Formula, Symmetry, Theory, States at the Fermi level [per eV per atom]
BaNi5Ge3, "Cmcm, no. 63", DFT-r2SCAN, 0.50
Cr23C6-type Fe23B6, "Fm-3m, no. 225", DFT-r2SCAN, 0.51
CsTl2U3Se8, "Cm, no. 8", r2SCAN+rVV10, 0.11
NiAuF, "Cmc21, no. 36", DFT-r2SCAN, 0.31
Sc2NbRh5B2, "P4/mbm, no. 127", DFT-r2SCAN, 0.35
LaCuSn2, "Cmcm, no. 63", DFT-r2SCAN, 0.25
Mg4PdCu3, "P4/mmm, no. 123", DFT-r2SCAN, 0.30
Zr3Pd4Zn2, C2/m, DFT-r2SCAN, 0.64
Fe2Pt, "P63/mmc, no. 194", DFT-r2SCAN, 0.51
Sc4BiSb2Se, "P2/m, no. 10", DFT-r2SCAN, 0.30
Ca2MnB10, "Pbam, no. 55", DFT-r2SCAN, 0.048
Ba2NiP2, "C2/m, no. 12", r2SCAN+rVV10, 0.58
V2RhPt5, "Amm2, no. 38", DFT-r2SCAN, 0.93
Y5CS4, "I4/mmm, no. 139", DFT-r2SCAN, 0.32
Hf5GaSn3, "P63/mcm, no. 193", DFT-r2SCAN, 0.53
HfMn4Ge6, Fmm2, DFT-r2SCAN, 0.56
Zn2Ga, I4/mmm, DFT-r2SCAN, 0.22
NdPd2As2, "I4/mmm, no. 139", DFT-r2SCAN, 0.28
Ca2Mg3Zn, R-3m, DFT-r2SCAN, 0.62
PdAu3Zn2, "C2/m, no. 12", DFT-r2SCAN, 0.28
Sc2TiNi2, "Immm, no. 71", DFT-r2SCAN, 0.94
TbPdAl, "Pnma, no. 62", DFT-r2SCAN, 0.43
ScNi4Si, "Cmmm, no. 65", DFT-r2SCAN, 0.62
MgCuAgAu, "F-43m, no. 216", DFT-r2SCAN, 0.28
Sr2Y2Si2O, I4/mmm, DFT-r2SCAN, 0.085
Cu2Au3Al2, Immm, DFT-r2SCAN, 0.19
PdAu5Ga4, "C2/m, no. 12", DFT-r2SCAN, 0.35
ordered AgGa0.5Al1.5, "P21/m, no. 11", DFT-r2SCAN, 0.26
Fe3Zn2, "P-1, no. 2", DFT-r2SCAN, 0.43
NbRh, "Amm2, no. 38", DFT-r2SCAN, 0.60
Y2Ni3P, "Fmmm, no. 69", DFT-r2SCAN, 0.46
Pa2MgIr2, "P4/mbm, no. 127", DFT-r2SCAN, 0.99